When Os on Ti's site in rutile TiO2 in P42/mnm (charge -1, spin 1/2, about C2h symmetry, nucleus: Ti with 6 O at 1.87 to 2.05 Å, 2.84 Å from the atom with the most spin, mean of 2 alike) is calculated with DFT-HSE06 (remark: not checked against measurements), the quadrupole coupling constant eQV_zz/h for titanium-47 is 12.3 MHz and the asymmetry parameter η is 0.83.